Simulation summary

We ran the study of doping limits (r2SCAN+rVV10, against HSE06's band edges) on olivine-type Mg2SnSe4 and found that its n-type doping limit below the conduction-band bottom is 0.32 eV and its p-type doping limit above the valence-band top is 0.58 eV. When BaDy2Te4 (space group Pnma, #62) is calculated with the study of doping limits (r2SCAN, against HSE06's band edges), the n-type doping limit below the conduction-band bottom is -0.755 eV and the p-type doping limit above the valence-band top is -0.55 eV. We ran the study of doping limits (r2SCAN+rVV10, against HSE06's band edges) on As2Se2S (space group Pnma, #62) and found that its n-type doping limit below the conduction-band bottom is 0.26 eV. We ran the study of doping limits (r2SCAN, against HSE06's band edges) on Al2SnTe (space group I-42d, #122) and found that its n-type doping limit below the conduction-band bottom is 0.40 eV, its p-type doping limit above the valence-band top is 0.26 eV and its lower doping limit is 0.26 eV. When BaCu2O2 (space group I41/amd, #141) is calculated with the study of doping limits (r2SCAN, against HSE06's band edges), the n-type doping limit below the conduction-band bottom is 0.955 eV. We ran the study of doping limits (r2SCAN, against HSE06's band edges) on Sm2MgSe4 (space group Fd-3m, #227) and found that its n-type doping limit below the conduction-band bottom is -0.80 eV, its p-type doping limit above the valence-band top is 0.57 eV and its lower doping limit is -0.80 eV. We ran the study of doping limits (r2SCAN+rVV10, against HSE06's band edges) on CuAu-ordered InGaSb2 (space group P-4m2) and found that its n-type doping limit below the conduction-band bottom is -0.55 eV and its p-type doping limit above the valence-band top is -0.73 eV. We ran the study of doping limits (r2SCAN+rVV10, against HSE06's band edges) on LiSnSbSe3 (space group P3m1) and found that its n-type doping limit below the conduction-band bottom is 0.67 eV and its p-type doping limit above the valence-band top is -0.19 eV. We ran the study of doping limits (r2SCAN, against HSE06's band edges) on Mg2WO5 (space group Cmcm, #63) and found that its n-type doping limit below the conduction-band bottom is -0.34 eV and its p-type doping limit above the valence-band top is 2.02 eV. We ran the study of doping limits (r2SCAN+rVV10, against HSE06's band edges) on InGa3Sb4 (space group P-43m, #215) and found that its n-type doping limit below the conduction-band bottom is -0.45 eV, its p-type doping limit above the valence-band top is -0.75 eV and its lower doping limit is -0.75 eV. When CuIn2AsTe2 (space group I-4m2) is calculated with the study of doping limits (r2SCAN, against HSE06's band edges), the n-type doping limit below the conduction-band bottom is -0.27 eV, the p-type doping limit above the valence-band top is -0.03 eV and the higher doping limit is -0.03 eV. When orthorhombic BaCu2S2 is calculated with the study of doping limits (r2SCAN, against HSE06's band edges), the n-type doping limit below the conduction-band bottom is 1.587 eV and the p-type doping limit above the valence-band top is -0.56 eV. When InAsS3 (space group Cmc21) is calculated with the study of doping limits (r2SCAN+rVV10, against HSE06's band edges), the n-type doping limit below the conduction-band bottom is 0.632 eV and the p-type doping limit above the valence-band top is 0.26 eV. We ran the study of doping limits (r2SCAN, against HSE06's band edges) on GaAlTe3 (space group Cc, #9) and found that its n-type doping limit below the conduction-band bottom is 0.02 eV. When BaCu2SnS4 (space group I222, #23) is calculated with the study of doping limits (r2SCAN, against HSE06's band edges), the n-type doping limit below the conduction-band bottom is 1.21 eV. We ran the study of doping limits (r2SCAN, against HSE06's band edges) on Ga7BN8 (space group Cm, #8) and found that its n-type doping limit below the conduction-band bottom is 0.80 eV, its p-type doping limit above the valence-band top is 1.13 eV and its higher doping limit is 1.13 eV.